Simulation summary

compound & symmetry & system & method & result \\
\hline
VMoSSe3 & #156 & - & r²SCAN+D3(BJ)+SOC & net magnetic moment μ 0.16 μB per atom \\
Sn3Ge8Pb & #156 & -1.5% equibiaxial strain in (11-20) & r²SCAN & minimum optical phonon frequency ω_min at the Γ point (imaginary modes negative) 25.79 cm^-1 \\
PbZn3S4 & #215 & - & HISS+SOC & cell volume per atom 23.0 Å^3/atom \\
Na2MnI5Br & #107 & - & r²SCAN & enthalpy of formation -0.99 eV atom⁻¹ \\